Calculations on the reaction Hf(OtBu)4 → C16H35HfO4* + H* (by C-H scission; Hf(OtBu)4 = tetrakis(tert-butoxo)hafnium) at a full inhibitor layer of pyridine (bound by pyridine → C5H4N* + ½ H2; 4.7 per nm²) on bare (110) face of tungsten (1.48 nm² cell) with optB88-vdW//r²SCAN+rVV10 (remark: not checked against measurements; the inhibitors move aside, over an unknown barrier) yield a ΔE‡ relative to the separated reactants of 2.01 eV, an activation barrier relative to the adsorbed state of 3.25 eV, a shift of the transition-state energy by the inhibitor, inhibited less uninhibited surface, each at its best site of 4.36 eV and an energy of the adsorbed products relative to the separated reactants of 1.52 eV. With r²SCAN+rVV10, we obtain for the reaction [I]* + Hf(NMe2)4 → NMe2* + [I]Hf(NMe2)3 (Hf(NMe2)4 = tetrakis(dimethylamido)hafnium) at a full inhibitor layer of iodoethane (bound by EtI → C2H5* + I*; 2.7 per nm²) on bare Cu(111) (1.48 nm² cell) (remark: not checked against measurements; from a constrained structure, not a true saddle) a ΔE‡ relative to the separated reactants of 0.73 eV and an activation barrier relative to the adsorbed state of 1.48 eV. With optB88-vdW//r²SCAN+rVV10, we obtain for the reaction Ta(NMe2)5 → Ta(NMe2)4* + NMe2* (Ta(NMe2)5 = pentakis(dimethylamido)tantalum) at a full inhibitor layer of acetic acid (bound by AcOH → C2H3O2* + ½ H2; 7.6 per nm²), less one molecule per cell, on bare Ru(0001) (1.57 nm² cell) (remark: not checked against measurements; a surface atom is drawn up, over an unknown barrier; from a constrained structure, not a true saddle) a ΔE‡ relative to the separated reactants of 5.99 eV, an activation barrier relative to the adsorbed state of 6.79 eV and a shift of the transition-state energy by the inhibitor, inhibited less uninhibited surface, each at its best site of 7.53 eV. With r²SCAN+rVV10, we obtain for the reaction Si-C + HF → Si-F + H-C of one molecule with one Si-C bond in amorphous hydrogenated silicon carbonitride (a-SiCN:H) containing 21 at.% hydrogen (Si₄₆N₃₂C₂₆H₂₈ model) (at one 1.88 Å bond picked as typical, with the attacked Si bonded to 4 C, and the leaving C to 1 H and 3 Si at angles of 92°, 113° and 137° to the bond) (remark: barely checked against measurements; the glass is a bond-switching model; this glass's gap and easiest reactions may be those of defects; probably about 0.2 eV too low, to judge by coupled cluster on molecules; the highest of 2 saddles) a transition state energy E_TS (referenced to the free gas and pristine glass) of 0.84 eV and an E_a (from the molecule's lowest state next to the bond) of 0.99 eV. Calculations on the reaction [CH3O3S]* + MoO2Cl2 → Cl* + [CH3O3S]MoO2Cl at a full inhibitor layer of methanesulfonic acid (bound by MeSO3H + OH* → CH3SO3* + H2O; 3.6 per nm²) on a-Al₂O₃ (7.2 OH/nm²) (1.11 nm² cell) with r²SCAN+rVV10 (remark: not checked against measurements; from a constrained structure, not a true saddle; one patch of a glass that a learned potential made; the slab has a lower form; the true top may be higher) yield a ΔE‡ relative to the separated reactants of 0.10 eV and an activation barrier relative to the adsorbed state of 1.03 eV. With optB88-vdW//r²SCAN+rVV10, we obtain for the reaction O-H* + Ru(EtCp)(NC4H4) → O-Ru(EtCp)* + pyrrole (Ru(EtCp)(NC4H4) = (ethylcyclopentadienyl)(pyrrolyl)ruthenium) at a full inhibitor layer of acetic acid (bound by AcOH + OH* → C2H3O2* + H2O; 3.4 per nm²) on amorphous SiO2 with 4.1 OH per nm² (1.45 nm² cell) (remark: not checked against measurements; from a constrained structure, not a true saddle; one patch of a glass that a learned potential made; the slab has a lower form) a ΔE‡ relative to the separated reactants of 1.31 eV, an activation barrier relative to the adsorbed state of 2.28 eV and a shift of the transition-state energy by the inhibitor, inhibited less uninhibited surface, each at its best site of 2.08 eV. Calculations on the reaction O-H* + Hf(NMe2)4 → O-Hf(NMe2)3* + HNMe2 (Hf(NMe2)4 = tetrakis(dimethylamido)hafnium) at a full inhibitor layer of (dimethylamino)trimethylsilane (bound by SiMe3(NMe2) + H* → SiC3H9* + C2H7N; 3.4 per nm²) on a-InGaZnO₄ (6.9 OH/nm²) (1.16 nm² cell) with optB88-vdW//r²SCAN+rVV10 (remark: not checked against measurements; a surface atom is drawn up, over an unknown barrier; an unconfirmed saddle; one patch of a glass that a learned potential made; the slab has a lower form) yield a ΔE‡ relative to the separated reactants of 1.75 eV, an activation barrier relative to the adsorbed state of 2.62 eV and a shift of the transition-state energy by the inhibitor, inhibited less uninhibited surface, each at its best site of 3.75 eV. With optB88-vdW//r²SCAN+rVV10, we obtain for the reaction [C4H10N]* + HfCl4 → Cl* + [C4H10N]HfCl3 at a full inhibitor layer of butylamine (bound by BuNH2 + OH* → C4H10N* + H2O; 4.2 per nm²) on a-HfO₂ (6.7 OH/nm²) (1.19 nm² cell) (remark: not checked against measurements; one patch of a glass that a learned potential made) a ΔE‡ relative to the separated reactants of -0.08 eV, an activation barrier relative to the adsorbed state of 0.68 eV, an energy of the adsorbed products relative to the separated reactants of -0.41 eV and a net reaction energy with reactants and products at infinite separation of 0.38 eV. With rev-vdW-DF2//r²SCAN+rVV10, we obtain for the reaction [CH2O3S]H* + RuO4 → [CH2O3S]ORuO2(OH)* at a full inhibitor layer of methanesulfonic acid (bound by MeSO3H + NH2* → CH3SO3* + NH3; 3.4 per nm²), less one molecule per cell, on amorphous Si₃N₄ with surface densities of 4.3 NH₂ and 4.3 NH per nm² (1.16 nm² cell) (remark: not checked against measurements; an unconfirmed saddle; its edge-sharing tetrahedra may be unusually reactive; one patch of a glass that a learned potential made; the slab has a lower form) a ΔE‡ relative to the separated reactants of 0.75 eV and an activation barrier relative to the adsorbed state of 1.33 eV. Calculations on the reaction Zr-O + H2 → Zr-H + H-O of one molecule with one Zr-O bond in ZrO₂ in the amorphous state (lowest found in a search over such bonds) with r²SCAN on r²SCAN+rVV10 geometries (remark: barely checked against measurements; a learned potential made the glass; probably about 0.2 eV too low, to judge by coupled cluster on molecules; the search is unsure in glasses with a metal; the attacked bond doesn't fully break; a higher saddle may lie on the way) yield a transition state energy E_TS (referenced to the free gas and pristine glass) of 0.99 eV. With ωB97M-V//r²SCAN+rVV10, we obtain for the reaction O-H* + MoOF4 → O-MoF4(OH)* on a-Ta₂O₅ (4.7 OH/nm²) (1.27 nm² cell) (remark: r2SCAN+rVV10 missed its lab check on barriers; a lower path may exist; a proton moves first, over the path's highest saddle; one patch of a glass that a learned potential made; other bonds change too; the slab has a lower form) a transition-state energy (relative to the separated reactants, after a proton's move) of -1.03 eV. With r²SCAN+rVV10, we obtain for the reaction RuCpEt(CO)2 → C9H9O2Ru* + H* (by C-H scission; RuCpEt(CO)2 = dicarbonyl(cyclopentadienyl)(ethyl)ruthenium) on clean C54-TiSi₂(001) (1.57 nm² cell) (remark: this method missed its lab check on barriers; the slab has a lower form) a ΔE‡ relative to the separated reactants of -1.97 eV. Calculations on the reaction Ge-O + H2O → Ge-OH + H-O of one molecule with one Ge-O bond in GeO₂ in the amorphous state (mean over 3 typical bonds) with r²SCAN+rVV10 (remark: barely checked against measurements; a learned potential made the glass; probably about 0.2 eV too low, to judge by coupled cluster on molecules; at some sites the attacked bond doesn't fully break) yield a transition state energy E_TS (referenced to the free gas and pristine glass) of 0.70 eV. With optB88-vdW//r²SCAN+rVV10, we obtain for the reaction OH* + aniline → NHPh* + H2O on amorphous MoO₃ with 4.1 OH/nm² (model of the native oxide on Mo) (1.46 nm² cell) (remark: r2SCAN+rVV10 missed its lab check on barriers; one patch of a glass that a learned potential made) a ΔE‡ relative to the separated reactants of 0.29 eV. With optB88-vdW//r²SCAN+rVV10, we obtain for the reaction MoCl5 → MoCl4* + Cl* at a full inhibitor layer of HCOOH (bound by HCOOH → CHO2* + ½ H2; 7.2 per nm²) on bare Mo(110) (1.54 nm² cell) (remark: not checked against measurements; the inhibitors move aside, over an unknown barrier) a ΔE‡ relative to the separated reactants of 0.63 eV and an energy of the adsorbed products relative to the separated reactants of 0.61 eV. With HSE06-D3(BJ)//r²SCAN+rVV10, we obtain for the reaction Mo(PhEt)2 → Mo(PhEt)* + PhEt (Mo(PhEt)2 = bis(ethylbenzene)molybdenum) on NH₂/NH₃-terminated AlN(0001), with NH₂ on 3/4 and NH₃ on 1/4 of the topmost Al atoms (1.00 nm² cell) (remark: r2SCAN+rVV10 missed its lab check on barriers; a lower path may exist; a structure isn't fully relaxed; from a constrained structure, not a true saddle; the polar slab has an unscreened field) a ΔE‡ relative to the separated reactants of 0.52 eV. With PBE0-D3(BJ) on r²SCAN+rVV10 geometries, we obtain for the reaction Si-CH3 + H2O → Si-OH + CH4 of one molecule with one Si-CH3 bond in amorphous hydrogenated silicon carbonitride (a-SiCN:H) containing 39 at.% hydrogen (Si₃₆N₂₂C₂₈H₅₄ model) (at one 1.87 Å bond picked as typical, with the attacked Si bonded to 2 N and 2 C, and the leaving C to 3 H and 1 Si at angles of 110°, 111° and 113° to the bond) (remark: barely checked against measurements; the glass is a bond-switching model; probably about 0.2 eV too low, to judge by coupled cluster on molecules) a transition state energy E_TS (referenced to the free gas and pristine glass) of 2.01 eV and an E_a (from the molecule's lowest state next to the bond) of 2.65 eV. Calculations on the reaction Si-O + HF → Si-F + H-O of one molecule with one Si-O bond in carbon-doped oxide (SiCOH) with one CH3 for every three Si (amorphous Si₃₀C₁₀O₅₅H₃₀ model) (at one 1.64 Å bond picked for a low transition state, with the attacked Si bonded to 3 O and 1 C, and the leaving O to 2 Si at an angle of 124° to the bond) with rev-vdW-DF2 on r²SCAN+rVV10 geometries (remark: barely checked against measurements; the glass is a bond-switching model; probably about 0.2 eV too low, to judge by coupled cluster on molecules) yield a transition state energy E_TS (referenced to the free gas and pristine glass) of 0.57 eV and an E_a (from the molecule's lowest state next to the bond) of 0.94 eV. Calculations on the reaction Si-O + H2O → Si-OH + H-O of one molecule with one Si-O bond in SiOₓ glass (x = 1.5, simulated as Si₄₄O₆₆) (mean over 3 typical bonds) with PBE0-D3(BJ) on r²SCAN+rVV10 geometries (remark: barely checked against measurements; the glass is a bond-switching model; probably about 0.2 eV too low, to judge by coupled cluster on molecules; at some sites the attacked bond doesn't fully break; at some sites a higher saddle may lie on the way) yield a transition state energy E_TS (referenced to the free gas and pristine glass) of 1.47 eV and an E_a (from the molecule's lowest state next to the bond) of 1.74 eV. Calculations on the reaction Si-N + NH3 → Si-NH2 + H-N of one molecule with one Si-N bond in amorphous silicon nitride with excess silicon and 13 at.% incorporated H (SiN:H, simulated as Si₅₂N₅₆H₁₆) (mean over 3 typical bonds) with rev-vdW-DF2 on r²SCAN+rVV10 geometries (remark: barely checked against measurements; the glass is a bond-switching model; probably about 0.2 eV too low, to judge by coupled cluster on molecules; many such bonds gave no path; at some sites the attacked bond doesn't fully break; at some sites it includes a lasting rearrangement of the glass; at some sites a higher saddle may lie on the way) yield a transition state energy E_TS (referenced to the free gas and pristine glass) of 2.51 eV. Calculations on the reaction Si-O + HCl → Si-Cl + H-O of one molecule with one Si-O bond in OSG network (SiCOH) of composition Si₃₂C₁₆O₄₈H₃₂ whose bridging units are 25% CH₂ (at one 1.63 Å bond picked as typical, with the attacked Si bonded to 3 O and 1 C, and the leaving O to 2 Si at an angle of 140° to the bond) with PBE0-D3(BJ) on r²SCAN+rVV10 geometries (remark: barely checked against measurements; the glass is a bond-switching model; probably about 0.2 eV too low, to judge by coupled cluster on molecules; the attacked bond doesn't fully break) yield a transition state energy E_TS (referenced to the free gas and pristine glass) of 1.45 eV and an E_a (from the molecule's lowest state next to the bond) of 1.79 eV. With HSE06-D3(BJ)//r²SCAN+rVV10, we obtain for the reaction Hf(NMe2)4 → Hf(NMe2)3* + NMe2* (Hf(NMe2)4 = tetrakis(dimethylamido)hafnium) at a full inhibitor layer of butylphosphonic acid (bound by BuPO3H2 + OH* → PC4H10O3* + H2O; 5.6 per nm²), less one molecule per cell, on model native oxide of Cu: Cu₂O(100), bridging OH coverage 5.6 per nm² (1.43 nm² cell) (remark: not checked against measurements; from a constrained structure, not a true saddle; the reference layer relaxed to a lower form) a ΔE‡ relative to the separated reactants of 7.37 eV and an activation barrier relative to the adsorbed state of 8.10 eV.